{"compound": "TiCa2GeO6", "space_group": "I4/m", "method": "GW (G0W0 from PBEsol)", "calculated energy gap [eV]": 5.10}
{"compound": "AgSbS16F6", "space_group": "C2/c", "system": "at 2 GPa", "method": "rVV10", "frequency of the lowest Γ-point optical mode (negative values denote imaginary frequencies) [1/cm]": 27.30}
{"compound": "CrCsTeO6", "space_group": "P312", "system": "at 5 GPa", "method": "mTASK", "magnetic moment per atom [μB per atom]": 0.11}
{"compound": "AgRbF6", "space_group": "R-3m", "method": "PET-MAD-S 1.6 (machine-learned potential)", "mean atomic volume [Å³/atom]": 16.0}